{"compound": "low-density non-crystalline InGaZnO4 (mass density 5.24 g/cm³)", "system": "O atom (bonded to 1 Ga and 2 Zn at 1.81 to 1.98 Å), defect-free, quenched sample 6", "method": "DFT (r2SCAN)", "remark": "such values missed their lab check; a learned potential made the glass", "NQCC C_Q for ¹⁷O [MHz]": 5.40, "η (EFG)": 0.39}